Formula  Symmetry  System  Functional  Remark  Result
monoclinic zirconium oxide  -  +2.25% biaxial strain in the (001) plane, other dimensions held  SevenNet-l3i5 (machine-learned potential)  -  strain energy 17.36 meV per atom; average in-plane normal stress (+ tensile, − compressive) 9.484 GPa
Nd$_2$NiO$_4$  I4/mmm  +2% biaxial strain in the (110) plane  PET-OMat-S (machine-learned potential)  -  strain energy 10.07 meV per atom; average in-plane normal stress (+ tensile, − compressive) 5.560 GPa
Cu2InAlO4  P2/m  +1.5% uniaxial strain along [010]  PBEsol  -  strain energy 1.250 meV per atom; axial stress under uniaxial loading (tensile positive) 2.483 GPa
Y$_3$BiO$_4$Se$_2$  Amm2  +1% biaxial strain in the (010) plane  LDA  -  strain energy 1.984 meV per atom; average in-plane normal stress (+ tensile, − compressive) 1.843 GPa
LiTl2Bi3Se6  C2/m  +1.5% biaxial strain in the (010) plane  PBE  -  strain energy 2.424 meV per atom; average in-plane normal stress (+ tensile, − compressive) 0.926 GPa
BaSrZr$_2$O$_6$  Amm2  -0.5% biaxial strain in the (001) plane  rigid-ion Morse (force field)  doubtful  strain energy 0.786 meV per atom; average in-plane normal stress (+ tensile, − compressive) -1.740 GPa
VFe$_2$Sn  I4/mmm  +1.5% biaxial strain in the (100) plane, other dimensions held  SevenNet-l3i5 (machine-learned potential)  doubtful  strain energy 6.313 meV per atom; average in-plane normal stress (+ tensile, − compressive) 4.898 GPa
barium dichloride  Pnma  -3.6% biaxial strain in the (001) plane, other dimensions held  PET-OMAD-S+D3(BJ) (machine-learned potential)  -  strain energy 19.76 meV per atom; average in-plane normal stress (+ tensile, − compressive) -3.561 GPa
MgZn$_4$O$_5$  Cm  +1% biaxial strain in the (100) plane  PET-OMAD-S (machine-learned potential)  -  strain energy 1.422 meV per atom; average in-plane normal stress (+ tensile, − compressive) 1.883 GPa
CsKSiF$_6$  F$\bar{4}$3m  +0.75% uniaxial strain along [110]  PET-OMAD-S (machine-learned potential)  -  strain energy 0.040 meV per atom; axial stress under uniaxial loading (tensile positive) 0.102 GPa
KNaNb2O6  R3m  +1.2% shear strain between [0001] and [1-100]  MACE-MPA-0 (machine-learned potential)  -  strain energy -0.005 meV per atom; stress in shear 0.023 GPa
PdNiGe$_2$  P2$_1$/m  -3% biaxial strain in the (001) plane  SevenNet-l3i5 (machine-learned potential)  -  strain energy 5.819 meV per atom; average in-plane normal stress (+ tensile, − compressive) -2.159 GPa
Cd$_4$Se$_3$Te  P3m1  -2.4% biaxial strain in the (0001) plane  PBE  -  strain energy 9.071 meV per atom; average in-plane normal stress (+ tensile, − compressive) -1.799 GPa
rhombohedral NbAlCd2S6  R3  -0.75% biaxial strain in the (11-20) plane  PBE  -  strain energy 0.756 meV per atom; average in-plane normal stress (+ tensile, − compressive) -0.641 GPa
Pd$_6$SiGe$_2$  P3  +2.4% biaxial strain in the (0001) plane, other dimensions held  MACE-MPA-0 (machine-learned potential)  -  strain energy -4.680 meV per atom; average in-plane normal stress (+ tensile, − compressive) 8.191 GPa
Ga$_5$AlN$_6$  P31m  +2% uniaxial strain along [11-20]  PET-OMat-S (machine-learned potential)  -  strain energy 4.401 meV per atom; axial stress under uniaxial loading (tensile positive) 6.002 GPa